{"formula": "BaSr₂Cu", "sg": "R3̄m, no. 166", "case": "(112̄0) face, 4.3 Å slab", "xc": "HSE06", "calculated Eg [eV]": 0.00}
{"formula": "MgHg₂Zn₂Te₅", "sg": "R3m, no. 160", "case": "(112̄0) face, 8.9 Å slab", "xc": "HISS", "calculated Eg [eV]": 2.30}
{"formula": "Ir₂In₃", "case": "(0001) slab, ~11 Å thick, outermost In replaced by Cd", "xc": "LDA", "calculated Eg [eV]": 0.00}
{"formula": "MnTe₂", "sg": "P3̄m1, no. 164", "case": "freestanding sheet, layer count 3", "xc": "rVV10", "calculated Eg [eV]": 0.00}
{"formula": "Ti₃Fe₃As₂P", "sg": "P6̄, no. 174", "xc": "HSE06", "calculated Eg [eV]": 0.00}
{"formula": "HfTaS₂Se₂", "sg": "Cm, no. 8", "case": "freestanding sheet, 1 ML", "xc": "HSE06+D3(BJ)", "calculated Eg [eV]": 0.00}
{"formula": "A15 Ti₃Ir", "experimental value": "band gap = 0 eV (A15, a metal, no gap)", "xc": "HSE06", "calculated Eg [eV]": 0.00}
{"formula": "PtCuAl", "case": "(110) film, about 8 Å thick, with Ag for the outermost Cu", "xc": "HSE06", "calculated Eg [eV]": 0.00}